First-principles data

crystal  symmetry  case  theory  remark  result
Si-terminated NiSi2(111) slab with adsorbed cyclo[C(CH2CH3)(SiCl)CHCHCHCH]  -  -  rev-vdW-DF2  -  net Bader charge on the adsorbate -0.97 e; work function change on adsorption (one adsorbate per 1.15 nm²) -0.32 eV; highest harmonic wavenumber of the adsorbate 3097 cm-1
amorphous InGaZnO4  -  Zn atom (bonded to 6 O; to 5 O without the defect; 3.12 Å from the defect) at an O vacancy holding one H (charge -1; as H on metal; the missing O was bonded to 1 In, 1 Ga and 2 Zn; nearest metals Zn at 1.9 Å, Zn at 2.1 Å, In at 2.7 Å, Ga at 2.7 Å and Zn at 3.1 Å)  LAK on r2SCAN geometries  such values missed their lab check; a learned potential made the glass; metals trap two of the electrons, and in HSE06 such forms are almost never as stable as charge +1  quadrupole coupling C_Q of ⁶⁷Zn -11.8 MHz
Mo(CO)6 adsorbed on hydroxylated anatase TiO2(001) with 4.7 × 10¹⁴ terminal OH per cm²  -  coverage 0.78 per nm², intact  rev-vdW-DF2//r2SCAN+rVV10  not checked against measurements; the real surface's reconstruction is left out  adsorption energy (negative if bound) -0.43 eV
Cu  Fm-3m, cubic  Ti_Cu-N_i pair, 108-site supercell  RPBE on rescaled r2SCAN geometries  not checked against measurements  binding energy (of the most stable configuration found, positive if they attract) 1.453 eV
amorphous In-Ga-Zn oxide (In:Ga:Zn = 5:1:6)  -  O atom (bonded to 1 In and 3 Zn; 3.00 Å from the defect) at an O vacancy holding one H (charge -1; as H on metal; the missing O was bonded to 1 In, 1 Ga and 1 Zn; nearest metals Ga at 1.8 Å, Zn at 2.1 Å, In at 2.7 Å, In at 3.0 Å and Zn at 3.0 Å)  HSE06 on r2SCAN geometries  such values missed their lab check; a learned potential made the glass; it may ionize in a larger cell; metals trap two of the electrons, and in HSE06 such forms are almost never as stable as charge +1; includes a lasting rearrangement of the glass  quadrupole coupling C_Q of ¹⁷O 1.62 MHz
3R-MoS2  R3m, rhombohedral  point defect Na_{i}  hybrid DFT (HSE06)  a lower state may be missing; this method missed its lab check  highest stable charge 1 e; lowest stable charge 0.00 e
GaN(0001), with three Cl for every four top Ga atoms  -  etch step *GaCl2 + *N + HF(g) + HF(g) → *GaCl2-F + *N-H + HF(g) (HF splitting its H-F bond over GaCl2 and N, with a second HF as the proton's relay), 1.05 nm² cell  r2SCAN+rVV10  not checked against measurements; a better way to the gas may need less; other bonds change too; the polar slab has an unscreened field; the product isn't quite the equation's  desorption energy of the gaseous product 0.21 eV
gas-phase formation of TaHF4 and SiH3SiH2F from TaF5 and Si2H6 via ligand exchange  -  -  ωB97X-D3(BJ)  -  reaction entropy at 298 K and 1 bar 26.7 J/(mol K); zero-point contribution to the reaction enthalpy 1.9 kJ/mol
the gas-phase dissociative ionization e⁻ + GeMe2I → GeMe2 + I⁺ + 2 e⁻  -  -  ωB97M-V//ωB97X-D3(BJ)  not checked against measurements; a structure keeps a stray imaginary mode  thermochemical threshold energy at 0 K 12.11 eV
β-ZrF4(100) with one added ZrF4 unit  -  ligand transfer F* + HCl → Cl* + HF, which hands Cl to the added Zr atom (originally bonded to 6 F), 1.54 nm² cell  RPBE//r2SCAN+rVV10  r2SCAN+rVV10 missed its lab check on barriers; the saddle may be that of another motion  activation barrier (from the adsorbed state) -0.04 eV; transition-state energy (relative to the separated reactants) -0.11 eV; reverse barrier (from the adsorbed products) -0.22 eV; overall barrier (largest rise from any state to a later one, desorption included) 0.56 eV
SiO2 on Ge(001)  -  mean line of the regular O atoms inside the amorphous SiO2 in a stack  r2SCAN ΔSCF on HSE06 geometries  one small model of the interface  core-level O 1s binding energy (from the valence band maximum of Ge, calibrated to one measured line) 532.36 eV
La1 Pd2 Sb2  P4/nmm, tetragonal  r2SCAN structure  HSE06 + Boltzmann transport with a constant mean free path  the same calculation in r2SCAN missed its lab check  ordinary weak-field Hall coefficient at 295 K (negative if electron-like) (field along a) 4.96 ×10⁻¹⁰ m³/C; ordinary weak-field Hall coefficient at 295 K (negative if electron-like) (field along c) -0.507 ×10⁻¹⁰ m³/C; ordinary weak-field Hall coefficient at 295 K (negative if electron-like) (averaged over directions) 3.14 ×10⁻¹⁰ m³/C
single Mo atom on free-standing graphene with a four-atom hole made by removing one C and the three atoms bonded to it, whose 6 rim atoms each carry one H  -  -  rev-vdW-DF2 on r2SCAN+rVV10 geometries  not checked against measurements; may not be converged; leaving the opening costs more  barrier to pass through the sheet from where it lands 0.31 eV
1,3-dimethylimidazol-2-ylidene adsorbed on bare θ-TaN(0001), ending in Ta  -  coverage 1.12 per nm², intact  r2SCAN+rVV10  this method missed its lab check; the surface is metastable, as it has a lower form  adsorption energy (negative if bound) -5.22 eV
CH3C-covered Si-terminated tetragonal WSi2(112)  -  1.24 nm² cell  optB88-vdW//rev-vdW-DF2  not checked against measurements; the surface itself rearranges; a forced packing, past saturation  mean formation energy per adsorbate (9.6 per nm², against CH4(g) and H2(g)) 2.27 eV
B4 C1  Cm, monoclinic  point defect Sn_{C}, on the 2a site with 6 B neighbours at a mean 1.74 Å, with the pure elements as reservoirs  hybrid DFT (HSE06)  not checked against measurements  formation energy with Fermi level in mid gap 6.06 eV; most stable charge with Fermi level in mid gap 0.00 e; formation energy with Fermi level at valence band top (charge +1) 5.94 eV; formation energy with Fermi level at valence band top (charge 0) 6.06 eV; formation energy with Fermi level at valence band top (charge -2) 13.14 eV
amorphous In-Ga-Zn-O (In:Ga:Zn = 1:4:1)  -  O atom (bonded to 3 Ga; 3.00 Å from the defect) at an O vacancy holding one H (charge +1; as H on metal; the missing O was bonded to 3 Ga; nearest metals Ga at 1.8 Å, Ga at 2.3 Å, Ga at 2.8 Å, Ga at 3.0 Å and Ga at 3.1 Å)  DFT (r2SCAN)  not checked against measurements; a learned potential made the glass; without the cell's charged background, about 0.2 eV higher per unit of positive charge; with the core hole its sign may differ  initial-state O 1s binding-energy shift (relative to its element's mean in the defect-free film) 0.05 eV; initial-state O 1s binding-energy shift (relative to the same atom without the defect) -0.10 eV
HfO2  P42/nmc  interstitial Mo  r2SCAN with HSE06 band edges  a lower state may be missing; an unsure finite-size correction  zero phonon line (electron capture at charge +3) 3.44 eV; relaxation energy (electron capture at charge +3) 0.92 eV; mean phonon energy (electron capture at charge +3) 60 meV; lower bound on the Huang Rhys factor (electron capture at charge +3) 15.2; classical barrier to nonradiative capture (electron capture at charge +3) 1.75 eV; emission width at 300 K (electron capture at charge +3) 0.61 eV
amorphous In-Ga mixed oxide with a molar In-to-Ga ratio of 1:1  -  Ga atom (with a share of the trapped electrons; neighbours O at 1.84, 1.94, 2.04 and 2.12 Å; nearest metal In at 2.76 Å; 1.73 Å from the defect) at an O vacancy (charge 0; the missing O was bonded to 3 In and 1 Ga; nearest metals Ga at 1.7 Å, In at 2.0 Å, In at 2.5 Å, In at 2.7 Å and In at 3.2 Å)  DFT (r2SCAN)  a learned potential made the glass; it may ionize in a larger cell  gain of s electrons in the atom's sphere (relative to the same atom without the defect) 0.10
gaseous PS  -  name: phosphorus monosulfide  CCSD(T)//ωB97X-D3(BJ)  not checked against measurements  vertical ionization energy 7.90 eV; adiabatic ionization energy 7.89 eV; vertical electron affinity 1.30 eV; adiabatic electron affinity 1.51 eV; anion vertical detachment energy 1.57 eV
Si44N62H26 supercell representing amorphous SiN:H with 20 at% H  -  one NH3 molecule, at one cell's bottleneck, in a ring of 9 Si and 9 N atoms, centred 1.7 Å from the nearest atom of the undisturbed glass, closest contact N to H 1.66 Å  r2SCAN+rVV10  not checked against measurements; the glass is a bond-switching model; for the intact gas, which may also react with the glass  barrier to permeation (highest point of the easiest path through the glass, relative to the free gas) 0.94 eV; barrier to diffusion (highest point of the easiest path through the glass, relative to the lowest site) 1.71 eV; zero-point correction to the barrier to permeation 0.13 eV
B at the (10-13)[1-210] symmetric tilt boundary in hexagonal close-packed Ru  -  interstitial, 2.25 solute atoms per nm²  r2SCAN + Landauer transport  this method missed its lab check on pure metals' clean boundaries; may not be converged  specific resistance added to the clean boundary's 0.032 fΩ m²; specific resistance 0.351 fΩ m²; mean electron reflection probability 38.1 %; Landauer conductance per area 1.088 ×10¹⁵ S/m²
loss of I⁺ from gas-phase GeFI⁺ leaving neutral GeF  -  -  ωB97M-V//ωB97X-D3(BJ)  not checked against measurements  dissociation energy at 0 K 3.82 eV
ZnF2(110) with an extra ZnF2 formula unit  -  reaction Zn* + 2 F* + 2 Hacac(g) → Zn(acac)2(g) + 2 HF(g) at the added Zn atom (originally bonded to 5 F), 1.65 nm² cell  HSE06-D3(BJ)//r2SCAN+rVV10  r2SCAN+rVV10 missed its lab check on which materials etch  overall reaction energy per atom removed 1.06 eV